Computed values

Q: What does PBEsol give for intermetallic SnPb3 (R3m)?
A: The computed band-gap energy is 0.00 eV.

Q: What does HSEsol+SOC give for Cd4STe3 (I-42m)?
A: The computed band-gap energy is 1.26 eV.

Task: estimate the LDA result for w-boron nitride (P63mc) (+1.12% shear strain between [1-100] and [11-20]).
Answer: computed band-gap energy 4.99 eV
Experimentally, unstrained BN (hexagonal, P63/mmc) has a band gap of 6.4 eV (approximate).

Task: estimate the r2SCAN result for the lanthanum copper tin selenide La3CuSnSe7 (P63) (-2.4% biaxial strain in the (0001) plane).
Answer: computed band-gap energy 1.43 eV